Calculated properties

crystal & space group & system & functional & remark & electron effective mass [electron masses] \\
\hline
monoclinic ordered KAlSe$_{0.5}$S$_{0.5}$Te & C2, #5 & - & PBEsol+D3(BJ) & doubtful: it relaxed to a cell whose proportions differ from the given one's by over 8% & 0.26 \\
Sr3CaZn4O8 & Pm & - & PBEsol & - & 0.31 \\
MoMgCa$_2$O$_6$ & Fm$\bar{3}$m & - & r2SCAN & doubtful & 1.08 \\
AlRbSe$_2$ & Ama2 & - & AK13 & - & 1.40 \\
Cd$_4$TeS$_2$Se & Cm & - & r2SCAN & - & 0.12 \\
TiLi$_2$F$_6$ & P$\bar{3}$1m & - & LDA & doubtful & 7.75 \\
CoNbGe & F$\bar{4}$3m & - & HSE06 & - & 1.21 \\
Al$_3$GaIn$_3$N$_7$ & Cm & - & PBEsol & - & 0.15 \\
Cd$_3$PbS$_4$ & Cm & - & PBEsol & - & 0.37 \\
NiO$_2$ & P6$_3$mc & 2D form, 1-layer-thick film & optPBE-vdW & - & 1.04 \\
BaAgAsTe3 & P21/m & - & r2SCAN & doubtful: the gap is so narrow that the bands may be inverted & 0.20 \\
InGaSTe & R3m & sheet, 1 layer & optB88-vdW & - & 0.18 \\